cubic Ti4Co7Ge6 [Im-3m] by DFT (r2SCAN) -> net moment 0.06 μB/atom
monoclinic FeCoPd3 [P21/m] by DFT (r2SCAN) -> net moment 1.24 μB/atom
hexagonal Nb2Co3Ga [P63/mmc] by DFT (r2SCAN) -> net moment 1.07 μB/atom
tetragonal Ti4Co [I4/m] by DFT (r2SCAN) -> net moment 0.00 μB/atom
orthorhombic Fe7Pd6 [Pbam] by DFT (r2SCAN) -> net moment 1.71 μB/atom
monoclinic Ba4AgI2Br [P2/m] by r2SCAN+rVV10 -> net moment 0.00 μB/atom
triclinic Fe2Rh4Pt3 [P-1] by DFT (r2SCAN) -> net moment 0.00 μB/atom
monoclinic Ni2Mn3O8 [C2/m] by r2SCAN+U -> net moment 0.38 μB/atom
orthorhombic Cr5Rh6Al [Immm] by DFT (r2SCAN) -> net moment 0.00 μB/atom
Mn2Zn [I4/mmm] by DFT (r2SCAN) -> net moment 0.00 μB/atom
tetragonal CrMnAu2 [I-4m2] by DFT (r2SCAN) -> net moment 0.03 μB/atom
monoclinic MnNbRhSe4 [Cm] by DFT (r2SCAN) -> net moment 0.00 μB/atom
Tl3CaMn2Cl9 [P-3m1] by r2SCAN+U+rVV10 -> net moment 0.00 μB/atom
monoclinic Na2Ag2MnCl6 [C2/m] by r2SCAN+U+rVV10 -> net moment 0.00 μB/atom
NbSeS [P-3m1] by r2SCAN+rVV10 -> net moment 0.28 μB/atom
CrGeS3 [R-3] by r2SCAN+rVV10 -> net moment 0.00 μB/atom